DFT results

DFT-r2SCAN gives Mn2FeNi in Pmm2 (P = 4 GPa) a lattice constant a of 2.441 Å, a lattice constant b of 3.876 Å, a lattice constant c of 4.264 Å, a density of 9.236 g/cm³ and a mean distance to the nearest neighbour of 2.390 Å.
DFT-HSE06 predicts that Na2LiRhH6 in P-3m1 (+1.6% biaxial strain in the (0001) plane) has a lattice constant a of 5.288 Å, a lattice constant c of 4.974 Å, a density of 2.232 g/cm³, a mean distance to the nearest neighbour of 1.838 Å, a shortest distance from Na to its first shell of neighbours of 2.383 Å and a longest distance from Na to its first shell of neighbours of 2.670 Å.